Calculations on the Ba₃Ag₂Sn₂(010) surface in C2/m, no. 12 (9.9 Å thin film) with r2SCAN+SOC (remark: doubtful: it includes the strain energy of another functional's geometry) yield a specific surface energy of 0.63 J m-2.

With MS-PBEl, we obtain for NbAu₄ in I4/m, no. 87 a N(E) within ~0.2 eV of E_F of 0.802 states/eV per atom.

Calculations on RuSn₃Pb₅ in Amm2, no. 38 with HISS yield a N(E) within ~0.4 eV of E_F of 0.444 states/eV per atom.

Calculations on the chromium gallium carbide(112̄0) surface in R3̄m, no. 166 (7.1 Å thin film) with r2SCAN (remark: doubtful: it includes the strain energy of another functional's geometry) yield a specific surface energy of 1.86 J m-2.

With HISS, we obtain for a phosphorus dopant on a sulfur site (P_S) (site 1 of 3) in Ba₂HfS₄ in P2₁/m, no. 11 (on 1 of 16 sublattice sites) a calculated energy gap between occupied and unoccupied states of 1.713 eV, a net spin magnetic moment per cell of 1 μB and a largest local spin magnetic moment μ_spin of 0.495 μB.

Calculations on a titanium dopant on a tantalum site (Ti_Ta) in TaIr₅Al₄ in P4/mmm, no. 123 (on 1 of 4 sublattice sites) with PBEsol (remark: doubtful) yield a N(E) within ~0.4 eV of E_F of 0.234 states/eV per atom.

Calculations on a sulfur dopant on a fluorine site (S_F) in SrCrF₄ in I4/mcm, no. 140 (on 1 of 16 sublattice sites) with HSE06 yield a calculated largest spacing between adjacent energy levels near the Fermi level of 3.137 eV, a calculated energy gap between occupied and unoccupied states of 3.137 eV, a net spin magnetic moment per cell of 15 μB and a largest local spin magnetic moment μ_spin of 3.276 μB.

With r2SCAN+D4, we obtain for 3R-cuprous aluminate a calculated electronic band gap of 2.28 eV.

Calculations on Ga2AlNAs2 in Cm with r2SCAN+SOC yield a N(E) within ~0.2 eV of E_F of 0.018 states/eV per atom.

Calculations on Co substituting for Zn in chalcopyrite ZnGeP2 in I-42d (1 in 8) with r2SCAN yield a calculated largest spacing between adjacent energy levels near the Fermi level of 0.465 eV and a calculated energy gap between occupied and unoccupied states of 0.465 eV. In the lab, undoped ZnGeP2 (I-42d) shows a band gap of 2.2 eV.

Calculations on a neutral gallium vacancy defect (Vac_Ga) in RbGaBiH in P3m1, no. 156 (periodic cell with 36 atoms) with LDA yield a calculated energy gap between occupied and unoccupied states of 0.000 eV.

Calculations on Zr2Ir2AlGa3 in Cm with SevenNet-l3i5 (machine-learned potential) yield an incompressibility of 143 GPa.

Calculations on a gold dopant on a copper site (Au_Cu) in stannite Cu₂CdGeTe₄ (6.25% Au doping) with ωB97X yield a calculated largest spacing between adjacent energy levels near the Fermi level of 4.641 eV and a calculated energy gap between occupied and unoccupied states of 4.641 eV.

With PBEsol, we obtain for AuInSn in F4̄3m, no. 216 (remark: doubtful) a N(E) within ~0.4 eV of E_F of 0.327 states/eV per atom.

Calculations on Sr₂PdIn₂Sn₄ in I4/mmm, no. 139 with r2SCAN yield a volume of 27.3 Å³ per atom.

Calculations on a neutral chlorine vacancy defect (Vac_Cl) (site 1 of 3) in La₄CoCl₅ in C2/m, no. 12 (periodic cell with 30 atoms) with optPBE-vdW yield a calculated energy gap between occupied and unoccupied states of 0.000 eV.

With HSE06, we obtain for the GeSc₂Te₄(100) surface in I4̄m2, no. 119 (14.6 Å thin film) an E_vac − E_VBM of 5.02 eV.

Calculations on Zr₄IrPt₃Ga₂Al₂ in Imm2, no. 44 with PET-OMAD-S (machine-learned potential) (remark: doubtful: the cell and its end members may not have kept one structure) yield an energy of mixing ΔE_mix (reference states: Zr₂Pt₂GaAl and Zr₂Ir₂GaAl, both in space group P6̄m2) of -3.190 meV/atom.

With HSE06, we obtain for a molybdenum dopant on a titanium site (Mo_Ti) in TiNb₂Cu in P4mm, no. 99 (on 1 of 8 sublattice sites) a N(E) within ~0.4 eV of E_F of 0.736 states/eV per atom.

With r2SCAN, we obtain for Pb₄STe₂Se in I4/mmm, no. 139 a m_e* of 0.17 mₑ.

Calculations on the Mg₃Pd₃Ga₂(001) surface in Cmcm, no. 63 (19.6 Å thin film) with HSE03 yield a N(E) within ~0.2 eV of E_F of 0.295 states/eV per atom.

With LDA, we obtain for Zr6MnSi2 in P-62m (remark: doubtful: it includes the strain energy of another functional's geometry) a formation enthalpy of -0.52 eV atom⁻¹.

Calculations on the Ta₅Co(100) surface in C2/m, no. 12 (14.4 Å thin film) with EAM (force field) yield a specific surface energy of 2.52 J m-2.

Calculations on SrAgO₂ in C2/m, no. 12 with PBEsol yield a volume of 15.1 Å³ per atom.